Crystal	Symmetry	Case	Theory	Remark	Result	measured
MgCoTi4O8	F-43m	-	MACE-MPA-0 (machine-learned potential)	-	volume 11 A^3/atom	-
GaB2As3	P3m1	-	r2SCAN	-	computed band-gap energy 0.4 eV	-
Si$_{2}$GeSn	P$\bar{4}$m2	uniaxial strain ∥ [001]: -1%	LDA	-	volume 23 A^3/atom	-
hexagonal La2O3	P-3m1	-	r2SCAN	-	computed lowest direct bandgap 4.398 eV	La2O3 (C-form, Ia-3): optical gap 5.6 eV (film, onset of strong absorption, UV absorption edge)
B2 PdAl	-	-	PBEsol	-	density of states within about 0.2 eV of the Fermi energy 0.317 states/eV per atom; mean Fermi velocity ⟨v$_{F}$⟩ 10.46 10⁵ m/s	-
Te$_{2}$MoO$_{9}$	P$\bar{3}$m1	-	PBEsol	doubtful	hole effective mass (harmonic mean over directions) 1.257 m_e	-
MgLu$_{2}$O$_{4}$	I4/mmm	under an applied pressure of 6 GPa	HSE06@PBE	-	computed lowest direct bandgap 5.498 eV	-
PdTe$_{2}$	Pa$\bar{3}$	-	PET-OMat-S (machine-learned potential)	-	arithmetic mean of the Voigt and Reuss shear moduli 18.84 GPa; VRH-averaged elastic modulus E 51.58 GPa; C11 95.34 GPa; C12 50.38 GPa; C44 16.75 GPa; Voigt-Reuss-Hill Poisson ratio ν$_{VRH}$ 0.368	-
MgBr$_{2}$	R$\bar{3}$m	-	revPBE+D3	-	arithmetic mean of the Voigt and Reuss shear moduli 16.35 GPa; VRH-averaged elastic modulus E 40.98 GPa; C11 73.04 GPa; C12 20.69 GPa; C13 11.18 GPa	-
Ti$_{2}$MoIrSi$_{4}$	Pm	-	PBE	-	cell length a 4.841 angstrom; lattice parameter b 3.854 angstrom; c lattice constant 6.199 angstrom; density 7.127 g/cm^3; average nearest-neighbor distance ⟨d$_{NN}$⟩ 2.478 angstrom; lattice parameter β (conventional cell) 91.63 deg	-
Ag3Cu3Sn2	Amm2	+1% uniaxial strain along [010]	SevenNet-0 (machine-learned potential)	-	elastic strain energy 0.185 meV atom⁻¹; uniaxial tensile stress (negative in compression) 0.344 GPa	-
Gd$_{2}$MnCoPb$_{2}$	P$\bar{4}$m2	-	MACE-MPA-0 (machine-learned potential)	-	arithmetic mean of the Voigt and Reuss shear moduli 19.02 GPa; VRH-averaged elastic modulus E 51.42 GPa; C11 94.68 GPa; C12 39.37 GPa; C13 41.39 GPa; C33 87.65 GPa	-
InGa$_{3}$Se$_{2}$S$_{2}$	P3m1	-	MACE-MPA-0+D3(BJ) (machine-learned potential)	-	E$_{form}$ -0.6 eV per atom	-
L12 Pt3Ag	Pm-3m	+1% biaxial strain in the (110) plane	EAM (force field)	-	elastic strain energy 2.943 meV atom⁻¹; avg. in-plane stress (+ = tension) 3.074 GPa	-
FeNi$_{3}$Si$_{2}$	P$\bar{3}$m1	-	SevenNet-0 (machine-learned potential)	-	volume 11 A^3/atom	-
NbW$_{2}$MoS$_{8}$	P$\bar{6}$m2	-	PBE+D3(BJ)	-	volume 18 A^3/atom	-